Simulation summary

V2CN [P4/mmm, no. 123] (-2.4% biaxial strain in the (110) plane) was studied in DFT (PBE), where its minimum optical phonon frequency ω_min at the Γ point (imaginary modes negative) equals 159.5 cm^-1.
Within DFT (PBEsol), AuCuSn8 [C222] (+1.5% shear strain between [100] and [001]) is found to have an elastic strain energy of 0.628 meV/atom and a shearing stress of 0.602 GPa.
Within PBE+D3(BJ), tetragonal K2SnCl6 (+1.2% biaxial strain in the (001) plane) is found to have a theoretical Eg (direct) of 2.677 eV.
Pb4Sb2O [I4/mmm] was studied in MACE-MPA-0 (machine-learned potential), where its minimum optical phonon frequency ω_min at the Γ point (imaginary modes negative) equals -117.8 cm^-1.
Within Tersoff (force field), 4H-Ge (-2.4% biaxial strain in the (0001) plane) is found to have a minimum optical phonon frequency ω_min at the Γ point (imaginary modes negative) of 78.50 cm^-1.
Within DFT (PBE), HgBaBi [P-6m2, no. 187] (remark: without LO-TO splitting) is found to have a highest-frequency Γ mode without LO–TO splitting of 100 cm^-1.
ordered BiSbS1.5Te1.5 [R3m, no. 160] (+3% biaxial strain in the (001) plane) was studied in SevenNet-0+D3(BJ) (machine-learned potential), where its elastic strain energy equals 9.143 meV/atom and its average in-plane stress (tensile positive) equals 1.687 GPa.
Within SevenNet-0 (machine-learned potential), InAlO3 [R3, no. 146] is found to have a modulus of rigidity (Hill average) of 74.62 GPa, an aggregate Young's modulus Y (VRH) of 191.1 GPa, a C11 of 304.9 GPa, a C12 of 124.7 GPa, a C13 of 63.65 GPa and a C33 of 222.5 GPa.
Within DFT (PBE), ordered Sn1.5GeSi0.5N4 [Pm, no. 6] is found to have a lattice constant a of 8.271 Å, a unit cell dimension b of 3.252 Å, a length of lattice vector c of 8.306 Å, a ρ of 5.359 g/cm^3, a mean nearest-neighbour distance of 1.896 Å and a β (conventional cell) of 117.1 deg.
Within DFT (PBEsol), NaYPd10 [P6/mmm] (-0.8% uniaxial strain along [0001]) is found to have a theoretical VBM–CBM gap of 0.00 eV.
Within PBE+D3(BJ), WSSe [Cm, no. 8] (+0.8% biaxial strain in the (100) plane) (remark: doubtful) is found to have an electron effective mass m* of 0.50 m₀.
A 2D sheet of CrSBr (+1.2% uniaxial strain in its plane, at right angles to a shortest lattice vector) was studied in HSE06 hybrid DFT, where its net magnetization equals 1.00 μB per atom.